Simulation summary

With ωB97M-V//ωB97X-D3(BJ), we obtain for the silylation reaction SiHCl3 + Ir(acac)(cod) → Hacac + Ir(SiCl3)(cod) in the gas phase (Hacac: acetylacetone (enol), acac: acetylacetonate, cod: 1,5-cyclooctadiene) (remark: not checked against measurements) a H(TS) − ΣH(isolated starting reactants) at 298 K for step 1 of 2 on the singlet path of 16.9 kJ/mol.